First-principles data

- CoTe (space group No. 194), at 1 GPa: GGA-PBE calculated bandgap 0.00 eV
- Sr3VRuO7 (space group No. 107): PBE+U a 3.935 Å, c-axis length 20.40 Å
- Na2RbS3 (space group No. 38): PET-MAD-S 1.6 (machine-learned potential) volume per atom 26.8 A^3/atom
- quartz (SiO2) (space group No. 152): HSE06@PBE calculated bandgap 7.53 eV [measured: band gap 9.0 eV (quartz, approximate)]
- glaserite-type K3LuV2O8: r²SCAN total magnetic moment per atom 0.00 μB per atom
- InAl2P3 (space group No. 156), +3.6% shear strain between [0001] and [1-100]: GGA-PBE CBM effective mass 0.37 m₀
- NbZrSi2O8 (space group No. 119), +1.2% uniaxial strain along [001]: GGA-PBEsol average strain perpendicular to the loading direction -0.393 %
- LaOs3Si2 (space group No. 191), +2% uniaxial strain along [11-20], other dimensions held: GGA-PBEsol mean distance to the closest neighbouring atom 2.593 Å, distance from lanthanum to the closest atom in its first coordination shell 3.196 Å, maximum distance from La to its first-shell neighbors 3.752 Å